First-principles data

Calculations on BaTa2Se3S3 (#8) with DFT (PBEsol) (remark: doubtful: the cell and its end members may not have kept one structure) yield an energy of mixing from BaTa2S6 and BaTa2Se6 in the C2/m structure of -13.57 meV/atom.